Simulation summary

Formula, Space group, Theory, Formation energy [eV atom⁻¹]
Co1 Pt1 Si2 Ti2, #160, PET-OMat-S (machine-learned potential), -0.51